compound  method  remark  result
Ga₀.₅In₀.₅As/In₀.₁₈₇₅Al₀.₀₆₂₅Ga₀.₇₅As interface on a (001) InP substrate  HSE06 + spin-orbit coupling  -  electron barrier from the first layer into the second 0.133 eV; hole barrier from the first layer into the second -0.0723 eV; calculated first layer's gap 0.652 eV; calculated second layer's gap 0.712 eV
InP/Al0.125Ga0.875As0.1875Sb0.8125 on InP(001)  HSE06 + spin-orbit coupling  -  electron barrier from the first layer into the second 0.487 eV; hole barrier from the first layer into the second -1.07 eV; calculated first layer's gap 1.38 eV; calculated second layer's gap 0.803 eV
La0.5Y0.5Al0.5In0.5O3/AgNbO3 on NdGaO3(001)  a dielectric-dependent hybrid + spin-orbit coupling  this method failed a lab check: barrier for electrons  electron barrier from the first layer into the second -3.05 eV
Ge/Al₀.₂₅In₀.₇₅P interface on a (110) GaAs substrate  HSE06 + spin-orbit coupling  this method failed a lab check: barrier for electrons  electron barrier from the first layer into the second 0.225 eV
Al₀.₁₈₇₅Ga₀.₈₁₂₅P₀.₁₂₅Sb₀.₈₇₅/InP₀.₁₂₅As₀.₈₇₅ interface on a (001) InAs substrate  HSE06 + spin-orbit coupling  -  electron barrier from the first layer into the second -0.893 eV; hole barrier from the first layer into the second 0.485 eV; calculated first layer's gap 0.789 eV; calculated second layer's gap 0.382 eV
Ga₀.₅₆₂₅In₀.₄₃₇₅As/Al₀.₁₈₇₅Ga₀.₈₁₂₅As₀.₃₁₂₅P₀.₆₈₇₅ interface on a (001) GaAs substrate  HSE06 + spin-orbit coupling  -  electron barrier from the first layer into the second 0.481 eV; hole barrier from the first layer into the second 0.463 eV; calculated first layer's gap 0.784 eV; calculated second layer's gap 1.73 eV
Al₀.₀₆₂₅In₀.₉₃₇₅P/In₀.₈₁₂₅Al₀.₁₈₇₅As₀.₃₁₂₅P₀.₆₈₇₅ interface on a (001) InP substrate  HSE06 + spin-orbit coupling  -  electron barrier from the first layer into the second 0.0162 eV; hole barrier from the first layer into the second -0.0862 eV; calculated first layer's gap 1.48 eV; calculated second layer's gap 1.41 eV
Ga₀.₇₅Al₀.₂₅Sb/Ga₀.₄₃₇₅Al₀.₅₆₂₅Sb interface on a (110) AlSb substrate  HSE06 + spin-orbit coupling  -  electron barrier from the first layer into the second 0.279 eV; hole barrier from the first layer into the second 0.152 eV; calculated first layer's gap 0.758 eV; calculated second layer's gap 1.19 eV
β-Ga₂O₃/β-AlGa₀.₇₅In₀.₂₅O₃ interface on a (001) β-Ga₂O₃ substrate  a dielectric-dependent hybrid + spin-orbit coupling  -  electron barrier from the first layer into the second 0.528 eV; calculated first layer's gap 5.04 eV; calculated second layer's gap 5.71 eV
GaSb₀.₃₁₂₅As₀.₆₈₇₅/Al₀.₃₁₂₅Ga₀.₆₈₇₅As₀.₆₈₇₅Sb₀.₃₁₂₅ interface on a (001) GaAs substrate  HSE06 + spin-orbit coupling  -  electron barrier from the first layer into the second 0.245 eV; hole barrier from the first layer into the second 0.146 eV; calculated first layer's gap 0.909 eV; calculated second layer's gap 1.30 eV
β-Ga₂O₃/β-Ga₁.₂₅Al₀.₇₅O₃ interface on a (010) β-Ga₂O₃ substrate  a dielectric-dependent hybrid + spin-orbit coupling  -  electron barrier from the first layer into the second 0.748 eV; calculated first layer's gap 5.04 eV; calculated second layer's gap 5.78 eV
MgSe/MgTe₀.₃₇₅S₀.₆₂₅ interface on a (001) MgSe substrate  HSE06 + spin-orbit coupling  -  electron barrier from the first layer into the second 0.192 eV; hole barrier from the first layer into the second -0.930 eV; calculated first layer's gap 3.52 eV; calculated second layer's gap 2.79 eV
Cd0.125Zn0.875Se/Zn0.75Mg0.25S0.375Se0.625 interface on a (001) Cd0.125Zn0.875Se substrate  HSE06 + spin-orbit coupling  -  electron barrier from the first layer into the second 0.233 eV; hole barrier from the first layer into the second 0.342 eV; calculated first layer's gap 2.14 eV; calculated second layer's gap 2.72 eV
GaSb₀.₃₇₅As₀.₆₂₅/In₀.₄₃₇₅Al₀.₃₇₅Ga₀.₁₈₇₅As interface on a (001) In₀.₉₃₇₅Al₀.₀₆₂₅P substrate  HSE06 + spin-orbit coupling  -  electron barrier from the first layer into the second -0.0202 eV; hole barrier from the first layer into the second 0.576 eV; calculated first layer's gap 0.691 eV; calculated second layer's gap 1.25 eV
Al₀.₇₅Ga₀.₂₅As₀.₈₇₅Sb₀.₁₂₅/GaAs interface on a (001) GaAs₀.₈₇₅Sb₀.₁₂₅ substrate  HSE06 + spin-orbit coupling  -  electron barrier from the first layer into the second -0.320 eV; hole barrier from the first layer into the second -0.251 eV; calculated first layer's gap 1.74 eV; calculated second layer's gap 1.16 eV
ZnTe₀.₁₈₇₅S₀.₈₁₂₅/ZnSe interface on a (110) ZnSe substrate  HSE06 + spin-orbit coupling  -  electron barrier from the first layer into the second 0.0538 eV; hole barrier from the first layer into the second 0.160 eV; calculated first layer's gap 2.11 eV; calculated second layer's gap 2.32 eV
CdSe/Zn₀.₁₈₇₅Cd₀.₈₁₂₅Se₀.₁₂₅Te₀.₈₇₅ interface on a (001) CdSe₀.₈₇₅Te₀.₁₂₅ substrate  HSE06 + spin-orbit coupling  -  electron barrier from the first layer into the second 0.608 eV; hole barrier from the first layer into the second -0.779 eV; calculated first layer's gap 1.35 eV; calculated second layer's gap 1.18 eV
Mg0.3125Cd0.0625Zn0.625O/Mg0.375Cd0.0625Zn0.5625O on Mg0.1875Cd0.0625Zn0.75O(10−10)  HSE06 + spin-orbit coupling  -  electron barrier from the first layer into the second 0.0283 eV; calculated first layer's gap 2.88 eV; calculated second layer's gap 3.08 eV
Al₀.₈₇₅Ga₀.₁₂₅As₀.₁₈₇₅P₀.₈₁₂₅/Al₀.₀₆₂₅Ga₀.₉₃₇₅As₀.₃₇₅P₀.₆₂₅ interface on a (001) GaP substrate  HSE06 + spin-orbit coupling  -  electron barrier from the first layer into the second 0.498 eV; hole barrier from the first layer into the second -0.634 eV; calculated first layer's gap 2.04 eV; calculated second layer's gap 1.90 eV
Si₀.₅₉₃₇₅Ge₀.₃₄₃₇₅Sn₀.₀₆₂₅/Ge₀.₃₄₃₇₅Si₀.₆₅₆₂₅ interface on a (001) Si₀.₈₁₂₅Ge₀.₁₈₇₅ substrate  HSE06 + spin-orbit coupling  -  electron barrier from the first layer into the second 0.00948 eV; hole barrier from the first layer into the second 0.205 eV; calculated first layer's gap 0.753 eV; calculated second layer's gap 0.967 eV
Ga₀.₁₈₇₅In₀.₈₁₂₅As/In₀.₂₅Al₀.₇₅As₀.₈₇₅P₀.₁₂₅ interface on a (110) InP substrate  HSE06 + spin-orbit coupling  -  electron barrier from the first layer into the second 0.814 eV; hole barrier from the first layer into the second 0.453 eV; calculated first layer's gap 0.460 eV; calculated second layer's gap 1.73 eV
ZnTe₀.₆₈₇₅Se₀.₃₁₂₅/Cd₀.₅Zn₀.₅Se interface on a (001) InP substrate  HSE06 + spin-orbit coupling  -  electron barrier from the first layer into the second -0.852 eV; hole barrier from the first layer into the second 0.748 eV; calculated first layer's gap 1.85 eV; calculated second layer's gap 1.75 eV
Ge0.75Si0.25/Ge0.28125Si0.71875 interface on a (110) Ge0.75Si0.25 substrate  HSE06 + spin-orbit coupling  -  electron barrier from the first layer into the second -0.304 eV; hole barrier from the first layer into the second 0.284 eV; calculated first layer's gap 0.943 eV; calculated second layer's gap 0.923 eV
Ga₀.₈₇₅Al₀.₁₂₅As/Ga₀.₁₈₇₅Al₀.₈₁₂₅As interface on a (001) GaAs substrate  HSE06 + spin-orbit coupling  -  electron barrier from the first layer into the second 0.125 eV; hole barrier from the first layer into the second 0.403 eV; calculated first layer's gap 1.44 eV; calculated second layer's gap 1.97 eV